First-principles data

* splitting of RhCl(CO)2* into RhCl(CO)* and CO* on the (111) face of rhodium with preadsorbed aluminum at 11.9 × 10¹⁴ cm⁻², surface cell area 1.01 nm²: optB88-vdW//rev-vdW-DF2 (remark: the same calculation in rev-vdW-DF2 missed its lab check on clean surfaces' barriers; a bond is so stretched that an adsorbate may be little more than its pieces; an adsorbed state may be short-lived; it may split as it lands; the search may have missed a lower arrangement of the layer) transition-state energy relative to the adsorbed reactant 0.69 eV